| compound | system | theory | result |
|---|---|---|---|
| second intermediate in the aqueous cleavage of the B-O bond of B(OH)2-OSi(OH)3 (a cluster model of borosilicate glass) by HF with acetic acid | 3 further explicit waters, etchant at 1 mol/L, its parts already together, associative path; at this point: adduct | ωB97M-V/SMD//B3LYP-D4 | B-O Wiberg bond order (bond to the leaving group) 0.84; IAO-derived charge of the boron center 0.98 e; leaving O atom charge (IAO) -0.90 e; Wiberg bond order (WBO) of the new boron–fluorine bond 0.73 |
| first transition state in the aqueous cleavage of the B-O bond of B(OH)2-OSi(OH)3 (a cluster model of borosilicate glass) by acetic acid | 3 further explicit waters, etchant at 1 mol/L, associative path; at this point: B-O forms and H transfer | ωB97M-V/SMD//B3LYP-D4 | B-O Wiberg bond order (bond to the leaving group) 0.80; IAO-derived charge of the boron center 0.89 e; leaving O atom charge (IAO) -0.90 e; Wiberg bond index of the forming B–O bond 0.49 |